Simulation summary

According to r2SCAN, Zn5CoZr (P4/mmm, No. 123) (-1.6% biaxial strain parallel to (001)) has a mean density of states in a window of roughly ±0.2 eV centred on E_F of 0.652 states/eV per atom, a ΔE vs. the undeformed cell of 2.171 meV per atom and an average in-plane stress (tensile positive) of -1.062 GPa.
At the MS-PBEl level, vacancy-ordered double perovskite Rb2PtCl6 (Fm-3m) (+0.5% biaxial strain in the (001) plane) shows a theoretical minimum direct band gap of 2.210 eV.
According to revTPSS, Si2PN3 (P21) (on the lattice of Ge2PN3) has a photon energy at which the absorption coefficient reaches 10 μm⁻¹ of 2.456 eV, a R at 589 nm of 29.23 %, a refractive index n (λ = 589 nm) of 3.352, an extinction coefficient k at 589 nm of 0.082, a refractive index n (λ = 193 nm) of 2.404 and an extinction coefficient k at 193 nm of 1.636.
According to MACE-MPA-0 (machine-learned potential), Pb6SSeTe4 (Cm, No. 8) has a lowest optical-branch frequency at the BZ center (negative for an imaginary mode) of 17.04 cm⁻¹.
According to r2SCAN, NaYBaSe3 (Cmcm, No. 63) has a theoretical band-gap energy of 1.95 eV.
According to HSE06+D3, C14H24Si2 (C2/m, No. 12) (at 1.5 GPa) (remark: doubtful) has an electron effective mass of 1.92 mₑ.
At the MACE-MPA-0 (machine-learned potential) level, In4AuAgZr2 (Amm2, No. 38) shows a lowest optical-branch frequency at the BZ center (negative for an imaginary mode) of 11.90 cm⁻¹.
At the PET-OMat-S (machine-learned potential) level, Nb2CoLaO7Cl (P4/mmm, No. 123) shows a c44 of 29.09 GPa, an isotropic Poisson ratio (VRH) of 0.342, a v_L (polycrystal) of 6.443 km s⁻¹, a speed of sound (shear waves, polycrystal) of 3.160 km s⁻¹ and a Debye temperature (elastic) of 425.5 K.